Calculated properties

Crystal, System, Theory, Remark, Oxygen-17 quadrupolar coupling C_Q [MHz]
reduced-density amorphous InGaZnO4 (ρ = 5.24 g cm⁻³), "O atom (bonded to 1 In, 1 Ga and 1 Zn at 1.86 to 2.11 Å), quenched, defect-free, sample ID 8", r2SCAN with semicore states, such values missed their lab check; a learned potential made the glass, 3.18